[DFT-PBEsol] orthorhombic Ti2Zn3Al3 (space group Pmmm, No. 47), Vac_Al (q = 0) center (site 2 of 3), periodic cell with 32 atoms (remark: doubtful: the average over energy may be far from the value at the Fermi level itself, and can even change the other way): DOS within ~0.4 eV of EF = 0.447 states/eV per atom
[DFT-PBEsol] tetragonal TaTi2Nb12 (space group I4/m, No. 87): DOS within ~0.4 eV of EF = 1.429 states/eV per atom, shear modulus (VRH average) = 33.94 GPa, Young's modulus E in the Hill approximation = 95.59 GPa, elastic constant C11 = 229.6 GPa, elastic constant C12 = 157.8 GPa, elastic constant C13 = 134.0 GPa
[DFT-HSE06] orthorhombic HfFe6Ga6 (space group Immm, No. 71), Hf_Fe (q = 0) center (site 2 of 2), periodic cell with 26 atoms: DOS within ~0.4 eV of EF = 0.307 states/eV per atom, spin polarization ratio near the Fermi energy = -12.08 %, net spin magnetization integrated over the cell = 25.97 μ_B, largest local magnetic moment (spin contribution) = 2.943 μ_B
[AM05] trigonal Ni31Si12 (space group P321, No. 150), Vac_Si (q = 0) center (site 5 of 5), periodic cell with 43 atoms: DOS within ~0.4 eV of EF = 0.754 states/eV per atom
[DFT-r2SCAN] omega-phase Ti, Zn_Ti center (11-fold site), substitution level 1/36: DOS within ~0.4 eV of EF = 1.037 states/eV per atom
[optB88-vdW] monoclinic VPt2Se4Te2 (space group C2/m, No. 12): DOS within ~0.4 eV of EF = 0.526 states/eV per atom, spin polarization ratio near the Fermi energy = 51.15 %, largest local magnetic moment (spin contribution) = 1.791 μ_B
[r2SCAN-L] monoclinic Nb2ZrVB3 (space group Cm, No. 8): DOS within ~0.4 eV of EF = 0.511 states/eV per atom
[AM05] monoclinic MnRhBi3 (space group C2/m, No. 12), Re_Mn center (10-fold site), substitution level 1/6: DOS within ~0.4 eV of EF = 0.623 states/eV per atom, spin polarization ratio near the Fermi energy = -15.42 %, net spin magnetization integrated over the cell = 18.08 μ_B, largest local magnetic moment (spin contribution) = 3.938 μ_B
[optB88-vdW] Ti2AlC (space group R3m), neutral Al vacancy, 64-atom cell: DOS within ~0.4 eV of EF = 0.511 states/eV per atom
[DFT-r2SCAN] Ti4RuCoCu2 (space group P4mm), neutral Ti-on-Ru antisite, 32-atom cell (remark: doubtful): DOS within ~0.4 eV of EF = 0.760 states/eV per atom, spin polarization ratio near the Fermi energy = -5.56 %, net spin magnetization integrated over the cell = 4.521 μ_B, largest local magnetic moment (spin contribution) = 1.722 μ_B
[DFT (LDA)] rhombohedral Bi3Se4 (space group R-3m, No. 166), Ge_Bi center (site 2 of 2), substitution level 1/12 (remark: doubtful): DOS within ~0.4 eV of EF = 0.331 states/eV per atom
[DFT-r2SCAN] rhombohedral Mg4Au3Cu (space group R-3m, No. 166): DOS within ~0.4 eV of EF = 0.273 states/eV per atom